DFT results

Task: estimate the r²SCAN+rVV10 result for a surface Ru atom (bonded to 9 Ru, and to N of the adsorbate; 0.1 Å above the adsorbate-free surface's top heavy atom; one of 2 alike) beside the adsorbed product of the step SiMe3(NMe2) → SiMe3* + NMe2* on bare Ru(0001) surface (coverage 0.99 per nm²) (remark: the product may have lower forms).
Answer: shortest Ru–Ru bond length 2.60 Å, longest Ru-Ru bond distance 2.75 Å and Ru–N bond length to the adsorbate 2.13 Å